compound, system, method, remark, energy of the substitutional Al above the most stable state of Al there [eV], energy of the pair of substitutional Al and a vacancy on Ir sites above the most stable state of Al there [eV]
Al diffusion along the coincidence interface of Ir(111) with Si-terminated 3C-SiC(111), "commensurate 4:3 interface supercell, rotated 30°, SiC strained 1.9%/1.9%", PBEsol, the same calculation in r2SCAN missed its lab check; an idealized interface, 0.00, 1.45